- rhombohedral Y₄InN₅ (R3̄m): r2SCAN meta-GGA E_form -1.55 eV per atom
- cubic Cs₂LiYF₆ (Fm3̄m): r²SCAN0 E_form -3.65 eV per atom
- hexagonal TiReSi₄ (P6₂22): r2SCAN meta-GGA E_form -0.42 eV per atom
- trigonal KPd₂AlO₆ (P3̄1m): r²SCAN+rVV10 E_form -1.49 eV per atom
- hexagonal Ta₃C₂N (P6₃/mmc): r2SCAN meta-GGA E_form -0.81 eV per atom
- monoclinic La₂Ti₂SiO₉ (C2/m): r2SCAN meta-GGA E_form -3.52 eV per atom
- Ba3Dy2O6 (R-3c): HSE06 hybrid DFT E_form -3.07 eV per atom
- MAX-phase V₂GeC: r2SCAN meta-GGA E_form -0.54 eV per atom
- orthorhombic CoSiAs₂O₆ (Ima2): r²SCAN+U E_form -1.82 eV per atom
- monoclinic AgBiF₅ (C2/c): r²SCAN+D4 E_form -2.01 eV per atom
- cubic Sr₆InSbO₂ (Fm3̄m): DFT (PBE) E_form -1.48 eV per atom
- trigonal La₂PtO₂ (P3̄m1): HSE06 hybrid DFT E_form -2.65 eV per atom